DFT results

A (001)-oriented surface of Al5Se8 (F-43m) (5.2 Å slab) was studied in LDA, where its work function Φ equals 5.72 eV.
A neutral platinum antisite on the sulfur site (Pt(S)) (site 5 of 8) in Nb2PtS8Ti (P3m1) (supercell of 36 atoms) was studied in HSE06+D3(BJ), where its average DOS within approximately ±0.4 eV of the Fermi level equals 0.326 states/eV per atom.
Within LDA, In substituting for Pb (site 2 of 2) in Pb6S5 (C2/m) (1 in 18) is found to have a calculated electronic gap between occupied and empty levels of 0.000 eV.
A neutral native cadmium interstitial (Cd(i)) in CaCd2Cs2Te4 (C2/m) (36-atom supercell, referenced to the pure elements) was studied in PET-MAD-S 1.6 (machine-learned potential), where its energy of formation equals 1.37 eV.
Within HSE06, the (100) surface of CdHgSSe (Pmn21) (6.3 Å film) is found to have a nearest-neighbor distance averaged over all atoms of 2.515 angstrom, a slab thickness between the outermost nuclei of 4.634 angstrom and a minimum interatomic distance of 2.451 angstrom.
Within PBEsol, AlHSiSr (P3m1) is found to have a heat of formation of -0.47 eV/atom.
A (110)-oriented surface of Au2HfZr3 (P4mm) (6.9 Å slab) was studied in r2SCAN, where its average DOS within approximately ±0.2 eV of the Fermi level equals 1.431 states/eV per atom.
Within PBEsol, a (11-20)-oriented surface of NZnZr2 (R-3m) (9.8 Å slab) is found to have a calculated energy band gap of 0.00 eV.
Within SevenNet-l3i5 (machine-learned potential), Hf12S3Te (P1) is found to have a mean atomic volume of 19.9 Å³ per atom.
PtS3SnTe (Cm) was studied in optB88-vdW, where its average DOS within approximately ±0.4 eV of the Fermi level equals 0.165 states/eV per atom.
CoNi2Pt2Si4 (P3m1) was studied in PBEsol, where its bulk modulus equals 154 GPa.
A (100)-oriented surface of Cu2PdSc2 (P4/mbm) (13.7 Å slab) was studied in HSEsol (remark: doubtful: it includes the strain energy of another functional's geometry), where its E_surf equals 1.35 J m⁻².
Within WC, a gold substitutional on nickel (Au(Ni)) in MgNiSi (P4/nmm) (on 1 of 8 sublattice sites) is found to have an average DOS within approximately ±0.4 eV of the Fermi level of 0.490 states/eV per atom.
Within r²SCAN+rVV10, the (010) surface of Ti4CoAl3 (Cm) (6.0 Å film) (remark: doubtful: the cells may differ in a second way, such as a distortion that only some of them made, so their differences needn't come from the stated change) is found to have a work function Φ of 3.98 eV.
Within r2SCAN, a (110)-oriented surface of Al2AsSb (Amm2) (7.7 Å slab) is found to have a work function Φ of 4.49 eV.
An iridium substitutional on platinum (Ir(Pt)) in Mg2Pt3Sc3 (P6_3/mcm) (on 1 of 12 sublattice sites) was studied in TM (remark: doubtful: it includes the strain energy of another functional's geometry), where its substitution energy equals 0.76 eV.
A (100)-oriented surface of MoNb3Ta (P-1) (10.3 Å slab) was studied in r2SCAN, where its work function Φ equals 3.76 eV.
Within rev-vdW-DF2, Se5Te3VW3 (Pm) is found to have a heat of formation of -0.39 eV/atom.
Within r2SCAN, a lutetium substitutional on palladium (Lu(Pd)) (site 1 of 2) in D022 Pd3Ta (I4/mmm) (on 1 of 27 sublattice sites) is found to have a length of lattice vector a of 3.935 angstrom, a cell parameter along the c axis of 8.019 angstrom, a ⟨d⟩ from the doped site to its 12 NNs of 2.864 angstrom and a relative change in mean atomic volume of 1.801 %.
As4La2MgPd3 (P-4m2) was studied in HSE06, where its average DOS within approximately ±0.4 eV of the Fermi level equals 0.269 states/eV per atom.
Within PET-OMAD-S (machine-learned potential), Ca5PdAu4 (P4/mmm) is found to have a mean atomic volume of 22.4 Å³ per atom.
Within HSE06, BeTe3Zn2 (Imm2) is found to have a mean atomic volume of 26.6 Å³ per atom.
C4Hf8N (R-3m) was studied in vdW-DF3-opt1, where its average DOS within approximately ±0.4 eV of the Fermi level equals 0.362 states/eV per atom.
Within AM05, Ni substituting for S in InS (Pnnm) (1 in 16) (remark: doubtful: it includes the strain energy of another functional's geometry) is found to have a substitution energy of 2.91 eV.